Simulation summary

We ran HSEsol on MnPdNi10 (C2/m) and found that its density of states within about 0.4 eV of the Fermi energy is 0.258 states/eV per atom, its electron spin polarization in an energy window around E_F is -17.66 % and its largest on-site spin moment is 3.933 μ_B.
When Li3Hf2ZrSe6 (P-31m) is calculated with HSE06 hybrid DFT, the density of states within about 0.4 eV of the Fermi energy is 0.322 states/eV per atom, the Hill-averaged shear modulus G_H is 39.11 GPa, the aggregate Young's modulus Y (VRH) is 95.61 GPa, the maximum phonon frequency at Γ (simulation cell) is 316.2 cm^-1, the E_mix (ref. LiZrSe2 and LiHfSe2, both P-3m1) is -2.047 meV atom⁻¹ and the Poisson's ratio (Voigt–Reuss–Hill average) is 0.222.
We ran r2SCAN+rVV10 on MgHfNi2 (Immm) and found that its density of states within about 0.4 eV of the Fermi energy is 0.648 states/eV per atom.
When Y2ZnAl (Immm) is calculated with SG4, the density of states within about 0.4 eV of the Fermi energy is 0.635 states/eV per atom.